Simulation summary

tetragonal Cd1 Ge1 Na2 Se4 (I-4, tetragonal) / DD-RSH-CAM / calculated bandgap energy 3.19 eV
trigonal Pd1 Pt1 S1 Te3 (P3m1, trigonal) / rev-vdW-DF2 (remark: without LO-TO splitting) / top zone-centre optical mode 243 cm-1